GdScO3(001) (Pnma) deposited on CdS(110) (F-43m) was studied in r2SCAN+rVV10, where its interfacial work of separation equals 1.25 J/m^2, its shortest interatomic distance across the interface equals 2.20 Å and its interface dipole potential step ΔV equals -1.14 eV. Within r2SCAN+rVV10, P-3m1 Tm2O2S(0001) on P63/mmc WSe2(0001) is found to have an interfacial work of separation of 0.369 J/m^2, a shortest interatomic distance across the interface of 3.07 Å and an interface dipole potential step ΔV of 0.103 eV. Ti2O(0001) (P-3m1) deposited on TaN(10-11) (P-62m), fit 3 was studied in r2SCAN+rVV10, where its interfacial work of separation equals 4.50 J/m^2, its shortest interatomic distance across the interface equals 2.04 Å and its contact potential across the interface equals 0.615 eV. Within r2SCAN+rVV10, LaTaO4(100) (P21/c) deposited on KMgF3(110) (Pm-3m) is found to have an interfacial work of separation of 0.939 J/m^2, a shortest interatomic distance across the interface of 2.41 Å and an interface dipole potential step ΔV of -0.0260 eV. Within r2SCAN+rVV10, P63/mmc GaSe(0001) on Fd-3m Ag2MoO4(111) is found to have an interfacial work of separation of 0.461 J/m^2, a shortest interatomic distance across the interface of 2.51 Å and an interface dipole potential step ΔV of -1.65 eV. TbAsO4(100) (I41/amd) deposited on CuGaS2(101) (I-42d) was studied in r2SCAN+rVV10, where its interfacial work of separation equals 0.395 J/m^2, its shortest interatomic distance across the interface equals 2.00 Å and its interface dipole potential step ΔV equals -0.793 eV. Within r2SCAN+rVV10, RuO2(100) (P42/mnm) deposited on ScNiSb(110) (F-43m) (remark: this method failed a lab check: work of separation) is found to have an interfacial work of separation of 3.06 J/m^2. Within r2SCAN+rVV10, RbLuSe2(0001) (R-3m) deposited on LaOCl(001) (P4/nmm) is found to have an interfacial work of separation of 0.183 J/m^2, a shortest interatomic distance across the interface of 3.47 Å and an interface dipole potential step ΔV of -1.66 eV. Within r2SCAN+rVV10, Fm-3m Ca(100) on Pm-3m Ba3SnO(100), fit 2 is found to have an interfacial work of separation of 1.15 J/m^2, a shortest interatomic distance across the interface of 3.62 Å and a contact potential across the interface of -0.178 eV. Within r2SCAN+rVV10, P63/mmc Nb2AlC(0001) on P6322 CaTa4O11(10-12) (remark: this method failed a lab check: work of separation) is found to have an interfacial work of separation of 2.60 J/m^2. Within r2SCAN+rVV10, NdRhO3(001) (Pnma) deposited on BaTiO3(110) (P4mm) is found to have an interfacial work of separation of 3.13 J/m^2, a shortest interatomic distance across the interface of 1.98 Å and an interface dipole potential step ΔV of 0.272 eV. P63mc BeO(10-10) on Fm-3m NaF(100), fit 2 was studied in r2SCAN+rVV10, where its interfacial work of separation equals 0.711 J/m^2, its shortest interatomic distance across the interface equals 1.64 Å and its interface dipole potential step ΔV equals 2.45 eV.